Simulation summary

Task: estimate the PBE+D3(BJ) result for a freestanding sheet of WMoS3Se (space group Pm) (number of layers: 2).
Answer: average nearest-neighbor distance 2.422 Å, thickness t measured between outermost atomic centres 9.433 Å and average layer-to-layer distance 6.137 Å

Q: What does HSE06@PBE give for W2SSe3 (space group P-6m2)?
A: The computed maximum gap around the Fermi energy is 1.019 eV and the computed E_gap (HOMO-LUMO) is 1.019 eV.